First-principles data

AlAs, O substitutional on As (OAs), charge +1, C3v symmetry, local vibrational mode: the 5th highest of 5, 2-fold degenerate, in a phonon gap by r²SCAN (remark: its lab check passed, but had no case like this; the structure may be metastable in r2SCAN) → harmonic wavenumber 245 cm^-1, harmonic vibrational frequency with ¹⁸O substituted for ¹⁶O at the defect O atom 243 cm^-1
(100) face of β-ZrF₄, ligand transfer F* + SiBr4 → Br* + SiFBr3, which hands Br to a top Zr atom (originally bonded to 6 F), cell area 1.54 nm² by r²SCAN+rVV10 (remark: not checked against measurements) → binding energy of the reactant on the surface before reaction (negative if bound) -0.58 eV, reaction energy from the separated reactants to the adsorbed products, before desorption -0.72 eV, energy change of reaction at infinite separation of reactants and products, using the lowest-energy form of the surface found -0.31 eV
Si₀.₅Ge₀.₅(100)-2×1:H (one per dimer atom) after H→Cl exchange at 4.9 per nm², recoil ejection of Cl from the surface, one trajectory with 3.997 eV imparted along the outward normal to the topmost atom, Cl, held to the surface by 1 Cl-Ge bond, 1.22 nm² surface cell at 0 K by r²SCAN molecular dynamics → peak pull-back force F_max(Cl) 2.27 eV/Å, upward displacement of the Cl atom at maximum force 0.58 Å, θ_exit (from the surface normal, as the Cl comes clear) 18 deg, parallel kinetic energy E∥ of Cl on clearing the surface 0.05 eV, slab KE as Cl clears the surface 0.14 eV, maximum substrate atom displacement at the moment of Cl escape 0.38 Å
InGaZnO4 (P2/m), W on In's site next to a vacancy of Zn, with its cations ordered, on the In site with 6 O neighbours at a mean 2.19 Å, net spin 0 μB at charge +1 and 1 μB at charge 0 by HSE → offset ΔQ of the potential energy curve minima for charge states +1 and 0 2.03 amu^½ Å, maximum atomic displacement between charge states +1 and 0 0.15 Å
V_O near the interface of SiO₂ on Si₀.₇₅Ge₀.₂₅(001), Si₀.₇₅Ge₀.₂₅ lattice-matched in plane to Si, 5.7 Å into the amorphous SiO2 from interface 1, total charge 0, reaction: Si-Si + NH3 → Si-NH2 + H-Si by RPBE (remark: one path at one site in one model; an end point may not be fully relaxed; may include a change elsewhere in the stack; not checked against measurements) → energy of the initial state with respect to the neutral site plus free NH₃ 0.21 eV, energy at the top of the minimum-energy path relative to the unreacted neutral site and isolated NH₃ 2.04 eV, energy of the reaction-path end point relative to the neutral site and NH₃ at infinite separation -0.01 eV
Ge(100)-(2×1) with one SH and one H on each dimer, all SH on the same side of the dimer row, recoil ejection of GeH from the surface, COM kick to GeH along the outward normal, E_recoil = 7.901 eV, 3 Ge-Ge bonds to slab, group's Ge at depth 2.34 Å from topmost atom, A_cell = 1.28 nm², T = 0 K, one run by r²SCAN molecular dynamics → ΔPE at 13.06 fs 1.04 eV, ΔPE at 23.64 fs 2.51 eV, ΔPE at 39.04 fs 4.15 eV, ΔPE at 56.64 fs 4.80 eV, ΔPE at 77.33 fs 4.84 eV, ΔPE at 99.96 fs 5.08 eV
GaN, complex of an As substitutional on N and a Ca substitutional on Ga (AsN–CaGa), minimum-energy configuration at every charge state by r²SCAN (remark: not checked against measurements) → relaxation volume at charge +1, Fermi level at the top of the valence band 26.2 Å³, relaxation volume in charge state +1 with the Fermi level at the conduction band minimum 31.9 Å³, formation energy shift per percent of tensile biaxial (001) strain, q = +1, at EF = EV -465 meV/%, rate of change of the formation energy with uniaxial-stress tensile strain along [100], q = +1, Fermi energy at the valence band edge, lowest value over orientations -247 meV/%, formation energy change per unit tensile strain under [100] uniaxial stress, highest value over orientations, q = +1, EF at the valence band maximum -32 meV/%
hydroxylated hexagonal La₂O₃(0001) with a surface OH concentration of 10.0 × 10¹⁴ cm⁻², Cl atom (in AlCl; bonded to Al) of the adsorbed product of the step O-H* + O-AlMeCl* → (O)2AlCl* + CH4 (earlier: AlMe2Cl monomer binds at O-H and loses Me as CH4), coverage = 0.83/nm2 by PBEsol ΔSCF on r²SCAN+rVV10 geometries (remark: its lab check passed, but had no case like this; one of several forms of this termination; the surface is metastable, as it has a lower form; the product may have lower forms; a little less sure, as it converged slowly) → Cl 2p3/2 core-level binding energy (CLBE, from the surface's pre-adsorption vacuum level, aligned to one measured peak) 202.58 eV
amorphous In-Ga-Zn oxide (In:Ga:Zn = 1:1:2), Zn atom (bonded to 4 O; 3.20 Å from the defect) at an O vacancy (charge +2; the missing O was bonded to 1 In, 1 Ga and 1 Zn; nearest metals In at 2.2 Å, Ga at 2.3 Å, Zn at 2.4 Å, Zn at 3.2 Å and Zn at 3.3 Å) by HSE06 on r²SCAN geometries (remark: such values missed their lab check; a learned potential made the glass; the sign means little, as η is near 1) → zinc-67 quadrupolar coupling C_Q -33.0 MHz
Co (P6₃/mmc), unsupported (101̄0) film with a thickness of 1.7 nm, made, 16 atomic layers, both surfaces Co-terminated and cleaved 0.71 Å above the next layer, T = 300 K, transport along [12̄10] by RPBE on rescaled PBEsol geometries (remark: not checked against measurements) → G_ball/W 24.3 G₀/nm, Sharvin conductance per unit cross section GSh/A 1.08 ×10¹⁵ S/m², per-area ballistic conductance ratio (G/A)/(G/A)_bulk 1.01, ratio of electrical conductivity to that of the bulk for a common constant relaxation time 1.01, relative contribution of the majority spin channel to the total ballistic conductance 46 %
α-cristobalite SiO₂(101) surface with 4.9 single silanol groups/nm², reaction O-SiHCl2* + NH3 → O-SiCl2(NH2)* + H2 (co-reactant's ligand exchange; following O-H* + SiHCl3 → O-SiHCl2* + HCl; the grafted Si is bonded to one O of the surface), simulation cell of area 1.63 nm² by rev-vdW-DF2//r²SCAN+rVV10 (remark: not checked against measurements) → reactant Ead (negative for exothermic adsorption) -0.66 eV, energy of reaction ΔEr (reactants and products both separated) -0.71 eV, E_rxn at the preferred site among those considered (non-interacting reactants to non-interacting products) -0.85 eV, reaction energy from isolated reactants to adsorbed products (before desorption) -0.80 eV, E_des of the gas-phase product 0.09 eV
germanium at the coincidence-lattice interface of molybdenum (110) with the nitrogen-terminated (111) face of TiN, 1 solute per 0.98 nm², 14:13 surface unit cell match, twist angle 0.8°, TiN strain 0.2% and -2.7% by GGA-PBEsol (remark: the same calculation in r2SCAN missed its lab check; an idealized interface, with no sites tried inside the TiN; the fracture surfaces are metastable) → free-surface minus interface segregation energy per solute atom (Rice-Wang, negative = embrittling), with the solute on the TiN fracture surface -1.88 eV
rutile TiO2 (P42/mnm), Ru on Ti's site, charge +3, spin 1/2, about Cs symmetry, nucleus: Ti with 6 O at 1.88 to 2.14 Å, 3.68 Å from the atom with the most spin, mean of 4 alike by r²SCAN on HSE06 geometries → spin-up minus spin-down electron count in the atom's Voronoi cell 0.004 electrons
AlN(0001), with three F for every four top Al atoms, surface Al atom (bonded to 3 N; 2.0 Å below the adsorbate-free surface's top heavy atom) beside intact adsorbed MoO2Cl2, coverage 1.00 per nm² by PBEsol ΔSCF on r²SCAN+rVV10 geometries (remark: its lab check passed, but had no case like this; the slab has an unscreened polarization field; the slab's own field lowers the top's lines by roughly 0.55 eV against the substrate's; its calibration, in a metal, may not carry over; a bond of the surface opens) → Al 2p3/2 core-level binding energy (CLBE, from the surface's pre-adsorption vacuum level, aligned to one measured peak) 80.57 eV
amorphous oxide of In and Ga in the atomic ratio 1:5, O atom (bonded to 1 In and 2 Ga; 2.50 Å from the defect) at an O vacancy (charge +2; the missing O was bonded to 3 Ga; nearest metals Ga at 1.9 Å, Ga at 2.2 Å, Ga at 2.8 Å, Ga at 3.0 Å and Ga at 3.3 Å) by LAK on r²SCAN geometries (remark: such values missed their lab check; a learned potential made the glass; includes a lasting rearrangement of the glass; the sign means little, as η is near 1) → ¹⁷O quadrupolar coupling constant C_Q -4.18 MHz
the reaction SiH3Cl* → SiH2Cl* + H* on Ni/Si-terminated NiSi(111) precovered with 8.6 CO per nm², 1.16 nm² cell by harmonic transition-state theory on optB88-vdW//rev-vdW-DF2 (remark: the same calculation in rev-vdW-DF2 missed its lab check on clean surfaces' barriers; the surface itself rearranges) → 200 °C forward rate constant, log10(k/s⁻¹) -0.2, 300 °C forward rate constant, log10(k/s⁻¹) 1.8, 400 °C forward rate constant, log10(k/s⁻¹) 3.2, log10 of the reactive sticking probability at 300 °C, assuming no blocking by the layer -9.3
amorphous multicomponent oxide with In, Ga and Zn cations in a mole ratio of 1:3:6, O atom (bonded to 2 Ga and 1 Zn at 1.89 to 1.94 Å), defect-free quenched configuration #6 by r²SCAN with semicore states (remark: such values missed their lab check; a learned potential made the glass) → ¹⁷O quadrupolar coupling constant C_Q 5.49 MHz
subsurface interstitial H under the stepped Ir(211) surface, the most weakly bound atom of an adsorbed layer of 15.1 H atoms/nm² (11 per cell), with the others left on the surface, most stable site 2.15 to 4.3 Å deep by rev-vdW-DF2 → greatest distance moved by a host atom under the combined influence of the cell's H atoms 0.11 Å, substrate distortion energy E_dist per cell from all hydrogen atoms combined 0.40 eV
Cu (Fm-3m), in tension along [211], other stresses relaxed by r²SCAN → Young's modulus E in the linear elastic regime 159 GPa
amorphous Al₂O₃ film with Mo(110) top and bottom electrodes and 6.2 × 10¹⁴ cm⁻² of extra oxygen, added B atom (bonded to 1 O at 1.37 Å and 4 Mo at 2.17 to 2.58 Å; 1.2 Å outside the electrode's outer plane) at interstitial B (1.2 Å outside the electrode's outer plane) in a stack by PBEsol ΔSCF on r²SCAN geometries (remark: atoms' shifts narrowly missed their lab check; one small model of the interface; the stack has a lower, rebuilt form; includes a wider rearrangement of the stack; atoms move off their sites; the oxide's binding energies are probably too high) → B 1s BE (vs. EF, calibrated to one measured line) 189.09 eV
transition state of the gas-phase reaction Mo(cyclo[CH2CHCHCHCHCHCH])(CO)2 + Si(CH3)(OSiH3)3 → Mo(cyclo[CH2CHCHCHCHCHCH])(Si(OSiH3)3)(CH3)(CO)2, singlet path; second reactant: a molecular model of a methyl; surface modeled: a low-k organosilicate by ωB97X-D3(BJ) → d(Si–C) of the breaking bond 1.98 Å, Mayer bond order of the breaking Si–C bond 0.76, r_Mo–Si (forming bond) 2.67 Å, Mayer bond order of the forming Mo-Si bond 0.42, r_Mo–C (forming bond) 2.42 Å, Mayer bond order of the forming Mo-C bond 0.39
clean hexagonal 4H-SiC(112̄0), C atom (bonded to O and 2 C, and to C of the surface; one of 2 alike) of intact adsorbed acetylacetone (enol), coverage = 0.93/nm2 by HSE06 ΔSCF on r²SCAN+rVV10 geometries (remark: at best metastable, as a reacted form is lower) → C 1s core-level binding energy (CLBE, from the surface's pre-adsorption vacuum level, aligned to one measured peak) 291.92 eV, C 1s binding energy shift relative to the substrate peak 4.02 eV
amorphous oxide of In and Zn in the atomic ratio 1:1, In atom (bonded to 5 O at 2.07 to 2.24 Å), defect-free quenched configuration #6 by r²SCAN with semicore states (remark: such values missed their lab check, which had only other elements; a learned potential made the glass) → ¹¹⁵In quadrupole coupling C_Q (eQV_zz/h) -184 MHz
surface reaction SiCl₃F(a) → SiCl₂F(a) + Cl(a) on the Si termination of HfSi(210) (unit cell axes b < c < a) by optB88-vdW//rev-vdW-DF2 (remark: the same calculation in rev-vdW-DF2 missed its lab check; the saddle is mainly another motion than the bond's breaking) → barrier height from the adsorbed reactant to the transition state 0.20 eV, ETS relative to the gas-phase reactant -0.49 eV
ZrSi₂ (Cmcm), Au hopping between interstitial positions, with b the longest axis and c the shortest by optB86b-vdW on r²SCAN geometries (remark: not checked against measurements) → migration energy along [100] 1.54 eV, Em in the (010) plane 1.73 eV, upper bound on the 3D migration barrier 3.79 eV, highest saddle-point energy along the Au diffusion path relative to bulk Au 3.58 eV
free-standing HfO₂ slab (parent phase: antipolar orthorhombic Pbca, orientation: (001), cation layers: 6), Miller indices based on a 10.0 × 5.2 × 5.0 Å unit cell, unpassivated, 2 La_Hf + 1 V_O per 52 Å² cell, La in the first subsurface cation layer by r²SCAN+rVV10 (remark: not checked against measurements; includes a lasting rearrangement of the host) → La solution energy with hexagonal La₂O₃ as reactant and monoclinic HfO₂ as product 0.207 eV per La, dopant-induced shift in the vacuum-level step ΔE_vac (dopant side minus far side) -0.51 eV
the aqueous half-reaction [VOF(OH)2] + H2O + e⁻ ⇌ [VOF(OH)2(H2O)]⁻ by ωB97M-V/SMD//B3LYP-D4 with 12 explicit outer waters (remark: the method's mean absolute error on like measurements is 0.19 V; a species often fell apart among outer waters) → standard reduction potential on the SHE scale 0.79 V
tetragonal SrTiO₃, Cr substitutional on Ti (CrTi), charge -1, spin 3/2, about C1 symmetry, nucleus: O with 1 Ti at 1.90 Å, 1 Cr at 1.97 Å and 3 Sr at 2.65 to 2.75 Å, 1.97 Å from the atom with the most spin, mean of 3 alike by HSE (remark: some of the distortion may be the host's own; its structure isn't quite that of the measured centre) → smallest-magnitude principal value of the ¹⁷O hyperfine tensor 1.84 MHz, ¹⁷O HFC principal value Aii (second largest in magnitude) 2.03 MHz, largest-magnitude principal value of the ¹⁷O hyperfine tensor 5.08 MHz, A_iso^core(¹⁷O) 0.25 MHz
alpha-Al2O3 (R-3c), interstitial C, charge -2, no free-carrier scattering, 1e20 defects/cm³, averaged over directions by HSE06 (partly with r²SCAN force constants) + T-matrix and Boltzmann transport (remark: the same calculation in r2SCAN missed its lab check on dopants that give free carriers; the defect's scattering is probably a little low) → kL (T = 300 K, boundary scattering length 20 nm) 10.0 W m-1 K-1, kL (T = 300 K, boundary scattering length 100 nm) 15.1 W m-1 K-1, kL (T = 300 K, boundary scattering length 1000 nm) 21.6 W m-1 K-1
bare (110)-oriented Mo, band of the umbrella of CH3 bonded to three Mo (mixed with the antisymmetric deformation of CH3 bonded to three Mo; one mode per cell) at the reacting site before the step Me* → CH2* + H* (earlier: Me is adsorbed alone), simulation cell of 1.1 nm² by r²SCAN+rVV10 (remark: such values missed their lab check in r2SCAN+rVV10) → harmonic wavenumber 1254 cm^-1, harmonic frequency with H replaced by D 926 cm^-1
the aqueous half-reaction [TeOF(OH)4]⁻ + 2 H⁺ + 2 e⁻ ⇌ [TeOF(OH)2]⁻ + 2 H2O by ωB97M-V/SMD//B3LYP-D4 with 12 explicit outer waters plus a DLPNO-CCSD(T) correction found without them (remark: the method's mean absolute error on like measurements is 0.08 V; a species may have a lower form) → standard reduction potential on the SHE scale 1.00 V
TaAl₃ (I4/mmm), D0₂₂, ideal shear in the (110)[11̄0] system, relaxed (other stresses zero) by r²SCAN → deformation energy (1.4% strain in shear) 0.8 meV per atom, deformation energy (3.5% strain in shear) 5.0 meV per atom, deformation energy (7% strain in shear) 20.0 meV per atom, deformation energy (10.5% strain in shear) 44.4 meV per atom, deformation energy (14% strain in shear) 76.7 meV per atom